Computed values

The (100) surface of Ta4CoBe (space group I422) (no spin) was studied in DFT-r2SCAN, where its work function equals 4.1 eV.
ZnSiN2 (space group Pmc21) was studied in DFT-HSE06, where its computed least direct gap equals 4.23 eV, its density equals 4.91 g/cm³ and its energy above competing phases equals 55 meV/atom.
ZrMn6Sn6 (space group P6/mmm) was studied in DFT-r2SCAN, where its formation energy equals -0.1 eV/atom.
Experiment gives GaP (F-43m) a density of 4130 kg/m³ (cubic -43m) and a cohesive energy of 3.56 eV per atom. Within DFT-r2SCAN, zinc-blende GaP is found to have a density of 4.13 g/cm³ and a cohesive energy of 3.64 eV/atom.
CuSi23O48 (space group P1) was studied in r2SCAN0 (remark: the magnetic order is undecided), where its largest atomic moment equals 1.08 μB and its magnetisation equals 0.02 T.
The (010) surface of CuIn32As7P24 (space group Cmm2) was studied in r2SCAN+rVV10, where its surface energy equals 0.8 J/m2.
Within DFT-r2SCAN, a (111) slab of LuScRu2 (space group Fm-3m) is found to have a surface energy of 2.1 J/m2.
Cu2CdSiTeS3 (space group Cm) was studied in r2SCAN+rVV10, where its density equals 4.90 g/cm³, its energy above competing phases equals 52 meV/atom and its cohesive energy equals 3.76 eV/atom.